| formula | space group | system | functional | remark | result | experiment |
|---|---|---|---|---|---|---|
| YCuGe(10-13) surface | P6_3/mmc, hexagonal | - | r2SCAN | - | surface energy 1.42 J/m2 | - |
| Mg3SeS2 | P-3m1, trigonal | - | HSE06 | - | calculated least direct gap 3.88 eV; calculated band gap with spin-orbit coupling 2.80 eV | - |
| C49 zirconium disilicide(130) surface | - | - | r2SCAN | - | work function 4.22 eV | ZrSi2 (Cmcm): work function = 4.1 eV |
| Sc6AsS3 | C2/m, monoclinic | - | r2SCAN | - | volume 20.5 Å³/atom | - |
| Pd4GeAs3(011) surface | Pm, monoclinic | - | the study of adsorption in HSE06+D4 (starting from r2SCAN's structures) | on one of two sides that nearly tie | adsorption energy of CO by HSE06+D4 -0.57 eV; adsorption energy of H less that of CO by HSE06+D4 0.43 eV | - |
| CdAl2GeN4 | I-42m, tetragonal | - | r2SCAN | - | volume 11.7 Å³/atom | - |
| molybdenum sulfoselenide | P-3m1, trigonal | - | r2SCAN+D4 | - | barrier to sliding 1.87 meV/Å²; barrier to sliding, at the harder gap if there are two 2.68 meV/Å² | - |
| Th2ReAl3 | P63/mmc | - | r2SCAN+rVV10 | - | bulk modulus 115 GPa | - |
| Ag2CdSiTe2Se2 | C2, monoclinic | - | r2SCAN+rVV10 | - | energy of formation -0.29 eV/atom | - |
| defect chalcopyrite zinc selenogallate | - | - | r2SCAN | - | electronic permittivity by r2SCAN 6.81 | - |
| V4GaGeC2 | P-6m2, hexagonal | - | r2SCAN | - | shear modulus 123 GPa; Young's modulus 305 GPa | - |
| FeB-type HfB | Pnma | (211) surface | LDA | - | surface energy 2.94 J/m2 | - |
| PrSeBr | P2_1/c, monoclinic | - | r2SCAN+rVV10 | - | density 5.31 g/cm³; energy above competing phases 18 meV/atom | - |
| ordered Zr0.75Ti0.25O2 | Fmm2, orthorhombic | - | r2SCAN | - | volume 11.1 Å³/atom | - |
| Cu3Ag4(107) surface | I4/mmm, tetragonal | - | RPBE | - | work function 4.31 eV | - |
| Hg3TeSe2 | Cc, monoclinic | - | r2SCAN | - | density 7.83 g/cm³; energy above competing phases 10 meV/atom; cohesive energy 1.68 eV/atom; states at Fermi level 0.01 per eV per atom | - |
| TiV3O9 | Cc, monoclinic | element: V | PBEsol+U+V | - | mean U by linear response 7.11 eV; mean V to the ligands by linear response 1.85 eV; d share of the valence-band top by PBEsol+U+V 44 % | - |
| Li2In2GeSe6 | Cc, monoclinic | - | r2SCAN | - | density 4.50 g/cm³; energy above competing phases 10 meV/atom; cohesive energy 3.29 eV/atom | density = 4.642 g/cm³ (monoclinic, X-ray density) |
| Ba2Sn | Pnma | - | r2SCAN+rVV10 | - | volume 43.2 Å³/atom | - |
| ScNiB2(101) surface | Pnma, orthorhombic | no spin | r2SCAN | - | work function 2.99 eV | - |
| Ba3Yb4O9 | R3, rhombohedral | - | r2SCAN | - | density 7.94 g/cm³; energy above competing phases 0 meV/atom; cohesive energy 5.71 eV/atom; states at Fermi level 0.00 per eV per atom | - |
| AgInSeS | I212121 | - | r2SCAN+rVV10 | - | calculated band gap 0.42 eV | - |
| Ca2CdP2 | Cmc21 | - | r2SCAN | - | hole mass in the heaviest direction 1.55 mₑ; holes' distance to the next band at their edge 0.15 eV; holes' least distance to the next band, among the states near their edge 0.10 eV; distance from the holes' edge to the other spin's 0.00 eV | - |
| UFeGa | Amm2 | - | r2SCAN | - | calculated band gap 0.00 eV | - |
| NaCu3Sb2 | R-3m | - | r2SCAN | - | calculated band gap 0.00 eV | - |
| PbSb2O6-type CaSb2O6 | P-31m | - | r2SCAN | - | density 5.23 g/cm³; energy above competing phases -79 meV/atom; cohesive energy 4.73 eV/atom | - |
| AgCu2TaSe4(001) surface | P-42m, tetragonal | - | r2SCAN | - | ionization energy 4.46 eV | - |
| Li9AgCd2 | P-3m1, trigonal | - | r2SCAN+rVV10 | - | mean surface energy of the equilibrium shape 0.682 J/m²; flatness of the equilibrium shape 1; elongation of the equilibrium shape 1; sphericity of the equilibrium shape 0.97; formation energy of a 5 nm particle -0.034 eV per atom | - |
| La2TiO5 | Pnma, orthorhombic | - | r2SCAN | without LO-TO splitting | top optical phonon 826 cm-1 | - |
| TlY4In3(AsO4)8 | I-42m, tetragonal | - | B3LYP | - | volume 13.1 Å³/atom | - |
| CuC6O4N6H4 | C2/m, monoclinic | - | HSE06 | - | calculated band gap 3.68 eV | - |
| tricalcium divanadate | R-3m, rhombohedral | - | r2SCAN | - | net moment 0.00 μB/atom | - |